Calculated properties

Ga6Se5S, free-standing 2D crystal by DFT-r2SCAN (remark: doubtful) → valence band maximum below the vacuum level 6.13 eV
TaCrN2 (space group P-6) by LAK (remark: doubtful: it includes the strain energy of another functional's geometry) → enthalpy of formation -0.63 eV/atom
Ge3Si3N8 (space group R3), -1% biaxial strain in the (0001) plane by DFT-PBE → out-of-plane strain normal to (0001) 0.483 %
SrFeCO2 (space group P4/mmm), -3% [001] uniaxial strain by revTPSS → net magnetization 0.34 μB/atom